Computed values

compound & space group & case & method & remark & surface energy γ [J/m²] \\
\hline
V3Cr3Ge2 & R32 & (10-10) surface, 9.4 Å film & DFT-LDA & doubtful: it includes the strain energy of another functional's geometry & 3.1 \\